Within optB86b-vdW, HfTiB4 [Immm] is found to have a density of states within about 0.2 eV of the Fermi level of 0.131 states/eV per atom.
Within GW (G₀W₀@r²SCAN), Au$_2$Cu$_2$TiS$_4$ [I$\bar{4}$2m, No. 121] is found to have a calculated smallest direct gap of 1.292 eV.
In$_4$As$_2$PSb [I$\bar{4}$, No. 82] (+2% biaxial strain in the (001) plane) was studied in PET-MAD-S 1.6 (machine-learned potential) (remark: without LO-TO splitting), where its highest zone-center phonon equals 286 cm-1.
V$_5$Ru [Cmmm, No. 65] (+1.5% biaxial strain in the (100) plane) was studied in hybrid DFT (HSE06) (remark: without LO-TO splitting), where its highest zone-center phonon equals 307 cm-1.
Within DFT (PBEsol), CsNO$_3$ (cesium nitrate) [Pmmn, No. 59] (+2% biaxial strain in the (100) plane, other dimensions held) is found to have an energy relative to the unstrained cell of 2.096 meV/atom and a mean in-plane stress, positive in tension of 0.889 GPa.
Within DFT (r2SCAN), SrAl2C2 [P-3m1] (-0.5% biaxial strain in the (0001) plane) (remark: without LO-TO splitting) is found to have a highest zone-center phonon of 582 cm-1.
PbSn$_5$Te$_6$ [C2/m, No. 12] was studied in MS-B86bl (remark: doubtful: it includes the strain energy of another functional's geometry), where its formation energy equals -0.28 eV/atom.
ordered In0.25Ga0.25Al0.5P [Cm] (-4.5% biaxial strain in the (001) plane) was studied in DFT (r2SCAN), where its energy relative to the unstrained cell equals 44.19 meV/atom and its mean in-plane stress, positive in tension equals -7.521 GPa.
Within DFT (r2SCAN), In$_4$AlAsSb$_4$ [R3m, No. 160] is found to have a density of 5.330 g/cm³, a mean distance to the nearest neighbour of 2.745 Å, a lattice constant a of 4.516 Å, a lattice constant c of 55.48 Å and a mean distance from the As site to its 4 nearest neighbours of 2.676 Å.
MgSc2Sn [P4/mmm] was studied in DFT (r2SCAN), where its elastic Debye temperature equals 362.0 K.
Within PET-MAD-S 1.6 (machine-learned potential), Ti$_3$W$_3$Al$_2$C$_4$ [P$\bar{3}$m1, No. 164] is found to have an elastic constant C44 of 146.6 GPa, a Poisson's ratio (Hill average) of 0.225, a longitudinal speed of sound in a polycrystal of 6.370 km/s, a transverse speed of sound in a polycrystal of 3.793 km/s and an elastic Debye temperature of 537.9 K.
InSb$_3$STe$_2$Se$_3$ [Cm, No. 8] was studied in r²SCAN-L, where its electron effective mass equals 0.29 m_e.
Within DFT (LDA), Cs$_2$HgSnS$_4$ [C2, No. 5] is found to have a volume of 29.9 Å³/atom.
Within rVV10, ScAgO2 [P63/mmc] is found to have a calculated smallest direct gap of 2.739 eV.
Ge$_5$SSe$_2$Te$_2$ [Cm, No. 8] was studied in PET-MAD-S 1.6 (machine-learned potential) (remark: without LO-TO splitting), where its highest zone-center phonon equals 256 cm-1.
Within hybrid DFT (HSE06), Pd$_6$Cu$_2$AgZn$_3$ [P$\bar{1}$, No. 2] is found to have a volume of 14.5 Å³/atom.